First-principles data

With PBEsol, we obtain for ZrMoHfTaC2N2 in C2/m, no. 12 (remark: doubtful: the cell and its end members may not have kept one structure) a ΔE_mix vs. C2/m Zr2HfTaC2N2 and C2/m Mo2HfTaC2N2 of -37.78 meV atom⁻¹.